gaseous Zn(GeH3)Cl was studied in PBE0-D3(BJ), where its R(Zn-Ge), central atom-ligand equals 2.352 angstrom, its R(Zn-Cl), central atom-ligand equals 2.099 angstrom, its intrinsic atomic orbital charge on the central Zn equals 1.12 e and its Bader partial charge on the Zn centre equals 0.67 e.